PET-OMAD-S (machine-learned potential) predicts that Al₂GaPAs₂ (space group #119) (+2% biaxial strain parallel to (001)) (remark: without LO-TO splitting) has a highest phonon wavenumber at q = 0 (without LO–TO splitting) of 397 cm⁻¹.